First-principles data

- Nb6Cd3O11 (P-3m1, No. 164), start: r²SCAN: GW (G0W0 from r2SCAN) calculated band gap 1.01 eV